Simulation summary

With G0W0@ωB97X-D3(BJ)//ωB97X-D3(BJ), we obtain for gaseous PH2(NiPr2) (name: (diisopropylamino)phosphine) (remark: not checked against measurements) an ionisation energy of occupied level 16, counted from the highest, degenerate levels grouped of 20.5 eV, an ionisation energy of occupied level 17, counted from the highest, degenerate levels grouped of 22.4 eV, an ionisation energy of occupied level 18, counted from the highest, degenerate levels grouped of 23.7 eV, an ionisation energy of occupied level 19, counted from the highest, degenerate levels grouped of 25.0 eV and an ionisation energy of occupied level 20, counted from the highest, degenerate levels grouped of 28.1 eV.